First-principles data

DFT-HSE06 run on BaFeO8P2 (C2/m, no. 12) finished: sizes of the largest moments within atomic spheres (Fe) = 3.68 μB
DFT-HSE06 run on F5Fr2Hg (P4/mmm, no. 123) finished: sizes of the largest moments within atomic spheres (Hg) = 0.35 μB, sizes of the largest moments within atomic spheres (F) = 0.17 μB
DFT-HSE06 run on NaMnBr2Cl (Cmcm) finished: sizes of the largest moments within atomic spheres (Mn) = 4.51 μB
DFT-HSE06 run on La5PdSe8 (I-4) finished: sizes of the largest moments within atomic spheres (Pd) = 0.64 μB